compound & case & theory & remark & result \\
\hline
a-HfO$_2$ slab with 6.7 surface OH per nm² & reaction [C8H17S]* + HfCp(NMe2)3 → NMe2* + [C8H17S]Hf(C5H5)(NMe2)2 (HfCp(NMe2)3 = (cyclopentadienyl)tris(dimethylamido)hafnium) at a full inhibitor layer of 1-octanethiol (bound by OctSH + OH* → C8H17S* + H2O; 4.2 per nm²), 1.19 nm² cell, gas at 10 Pa & transition-state theory on HSE06-D3(BJ)//r2SCAN+rVV10 & not checked against measurements; from a constrained structure, not a true saddle; one patch of a glass that a learned potential made; the final products' energy is unknown; with estimated vibrations & log10(net TOF / s⁻¹) at 150 °C, without competing reactions -50.7; log10(net TOF / s⁻¹) at 250 °C, without competing reactions -42.4; log10(net TOF / s⁻¹) at 350 °C, without competing reactions -36.7 \\
pristine TiN(100) & tricarbonyl(trimethylenemethane)ruthenium adsorbed on a full inhibitor layer of acetone (bound by acetone → C3H5O* + ½ H2; 3.4 per nm²), 1.78 nm² cell, gas at 10 Pa & transition-state theory on optB88-vdW//r2SCAN+rVV10 & not checked against measurements; its electronic state is in doubt; with estimated vibrations & log10 θ$_{eq}$ of the intact molecule at 250 °C, neglecting reactions -8.6 \\
SiOCH model surface of methylated a-SiO$_2$ (2.8 Si-CH$_3$/nm², 1.4 OH/nm²) & reaction O-H* + CoCp(CO)2 → O-Co(CO)2* + CpH (CoCp(CO)2 = dicarbonyl(cyclopentadienyl)cobalt) at a full inhibitor layer of acetic acid (bound by AcOH + OH* → C2H3O2* + H2O; 0.7 per nm²), 1.45 nm² cell, gas at 10 Pa & transition-state theory on ωB97M-V//r2SCAN+rVV10 & not checked against measurements; one patch of a glass that a learned potential made; the slab may have a lower form; with estimated vibrations & log10(net TOF / s⁻¹) at 150 °C, without competing reactions -26.6; log10(net TOF / s⁻¹) at 250 °C, without competing reactions -21.7; log10(net TOF / s⁻¹) at 350 °C, without competing reactions -18.3 \\